At the HSE06 level, a carbon–silicon divacancy in 4H-silicon carbide (4H polytype, charge -3, spin 1/2, on the hexagonal site of C and the quasi-cubic site of Si, about Cs symmetry, nucleus: C with 4 Si at 1.87 to 1.90 Å, 4.82 Å from the atom with the most spin, mean of 2 alike) shows a ¹³C Fermi contact term a of 29.0 MHz, a dipolar ¹³C hyperfine coupling constant T (A∥ = a_iso + 2T) of 3.05 MHz, a Voronoi spin population of the atom of 0.035 electrons, a local s-channel spin population (PAW-sphere projection) of 0.004 electrons and a spin-up minus spin-down p occupation in the atom's PAW sphere of 0.015 electrons.